Calculated properties

At the r2SCAN meta-GGA level, K2WO2(P2O7) (C2/c) shows a cohesive energy with SOC of 5.40 eV/atom.
At the r2SCAN meta-GGA level, AgBaSr3 (No. 221) shows a bulk modulus of 16 GPa.
According to r2SCAN meta-GGA, Cu19Ge16 (No. 1) has a formation enthalpy of 0.11 eV/atom.
At the r2SCAN+rVV10 level, CrPS2Se2 (No. 12) shows a ΔE_hull of 22 meV atom⁻¹, a crystal binding energy relative to isolated atoms of 3.65 eV/atom and a crystal density of 3.86 g/cm3.
According to HSE06 hybrid DFT, Al2Cl8Yb (No. 142) has a computed band-gap energy of 3.86 eV.
According to r2SCAN meta-GGA, Cu4Ga3La2Sn (No. 115) has a formation enthalpy of -0.48 eV/atom.
At the r2SCAN meta-GGA level, Ag5SnZn4 (No. 123) shows an Ag-4d N(EF) per eV per Ag atom of 0.037, a Zn-3d N(EF) per eV per Zn atom of 0.004, a Sn-5s N(EF) per eV per Sn atom of 0.077 and a Sn-5p N(EF) per eV per Sn atom of 0.34.
According to r2SCAN meta-GGA, Er2Re3Si5 (P4/mnc) has a mean Bader atomic volume of erbium of 14.9 Å^3, a mean Bader atomic volume of rhenium of 19.4 Å^3 and a mean Bader atomic volume of silicon of 15.0 Å^3.